First-principles data

La1 N3 V1 [P21/c], temperature: 300 by r2SCAN -> highest principal lattice thermal conductivity (LTC) at 300 K from an r2SCAN phonon BTE calculation 5.16 W/(m·K), κL (avg., isotopically pure, 300 K, r2SCAN-BTE) 4.32 W/(m·K), τ_4ph⁻¹/τ_tot⁻¹ for heat-carrying modes (r2SCAN-BTE, T = 300 K) 4.7 %, phonon mean free path at which the normalized cumulative κL reaches 0.5 (BTE with r2SCAN, T = 300 K) 47.2 nm, κph,a (300 K, r2SCAN BTE) 4.42 W/(m·K), κ_lat,b (300 K, BTE, r2SCAN) 3.62 W/(m·K)
ordered MgSe0.5S0.5 [P-4m2] by r2SCAN+rVV10 -> highest principal lattice thermal conductivity (LTC) at 300 K from an r2SCAN phonon BTE calculation 21.15 W/(m·K), ΔκL/κL from natural to isotopically pure composition (r2SCAN+vdW, 300 K) 7.1 %